DFT results

Compound & Space group & Case & Functional & Remark & Result \\
\hline
La_i in amorphous TaC & - & relaxed from the largest voids, mean over sites & DFT-r2SCAN & a learned potential made the glass & Bader charge of La at the saddle point of the lowest-barrier hop 1.28 e; Bader volume of La at the saddle point of the lowest-barrier hop 18.8 Å3; La magnetic moment at the saddle point of the easiest hop 0 μB; shortest interatomic distance to La at the saddle point of the minimum-barrier jump 2.40 Å \\
TiSi & Pnma & La on Si's site & DFT-r2SCAN & - & q$_{Bader}$(La) 0.32 e; atomic magnetic moment of lanthanum 0 μB; Ω$_{rel}$ 17.7 Å3; shortest La-Ti interatomic distance 2.44 Å; shortest La-Si interatomic distance 2.87 Å \\
hexagonal La2O3 & P-3m1 & Hf on La's site next to a vacancy of La, charge -2, on the O site with 4 La at 2.37 to 2.45 Å & DFT-r2SCAN & - & QTAIM charge of a single La atom 5.9 Å away from the defect centre 2.07 e \\
cubic hafnium carbide & Fm$\bar{3}$m, No. 225 & vacancy-mediated migration of lanthanum, on Hf's site, paired with a vacancy of Hf & DFT-r2SCAN & - & QTAIM (Bader) net atomic charge of La at the saddle point 1.40 e; La magnetic moment at the saddle point 0 μB; saddle-point relaxation volume 15.5 Å3; closest La-C contact in the saddle-point configuration 2.45 Å; closest La-Hf contact in the saddle-point configuration 3.02 Å \\
tetragonal Ru$_2$Al$_3$ & I4/mmm, No. 139 & vacancy-mediated migration of lanthanum, on Al's site, paired with a vacancy of Al & DFT-r2SCAN & - & QTAIM (Bader) net atomic charge of La at the saddle point 0.59 e; La magnetic moment at the saddle point 0 μB; saddle-point relaxation volume 10.7 Å3; closest La-Ru contact in the saddle-point configuration 2.63 Å; closest La-Al contact in the saddle-point configuration 2.78 Å \\
Ir & Fm-3m & cleavage through a sheet of La on Ir sites in the (111) plane, 3.91 La per nm² or 1 per 4 primitive cells of the plane, neutral cell, cut between atomic planes 2.22 Å apart, with La on the relaxed surface after cleaving & DFT-r2SCAN & r2SCAN probably overstates the clean faces' magnetism & q$_{Bader}$(La) 1.51 e; shortest La-Ir interatomic distance 2.963 Å; La height above the topmost host atom 1.18 Å \\
La-for-Ta substitution in amorphous Ta$_{75}$Si$_{25}$ & - & mean over sites & DFT-r2SCAN & a learned potential made the glass & net atomic charge of La from Bader analysis 0.47 e; Bader region volume of the La atom 19.7 Å3; local moment on the La atom 0 μB; d$_{NN}$ of La 2.64 Å \\
La_i in amorphous TiSi & - & relaxed from the largest voids, mean over sites & DFT-r2SCAN & a learned potential made the glass & Bader charge of La at the saddle point of the lowest-barrier hop 1.02 e; Bader volume of La at the saddle point of the lowest-barrier hop 21.5 Å3; La magnetic moment at the saddle point of the easiest hop 0 μB; shortest interatomic distance to La at the saddle point of the minimum-barrier jump 2.75 Å \\